Computed values

We ran r²SCAN on non-crystalline hafnium lanthanum titanium oxide (La/(Hf+La+Ti) = 0.31, Ti/(Hf+La+Ti) = 0.17) (remark: a learned potential made the glass) and found that its static dielectric constant ε$_0$ is 22.3.
When non-crystalline tantalum zinc zirconium oxide (Zn/(Ta+Zn+Zr) = 0.17, Zr/(Ta+Zn+Zr) = 0.17) is calculated with r²SCAN (remark: a learned potential made the glass), the static dielectric constant ε$_0$ is 19.5.
We ran r²SCAN on non-crystalline silicon lithium oxide (Si$_{0.93}$Li$_{0.07}$O$_{1.895}$) (remark: a learned potential made the glass) and found that its static dielectric constant ε$_0$ is 4.02.
We ran r²SCAN on non-crystalline Ge-Se-Te (40 at.% Se and 17 at.% Te, balance Ge) (remark: a learned potential made the glass) and found that its static dielectric constant ε$_0$ is 16.7.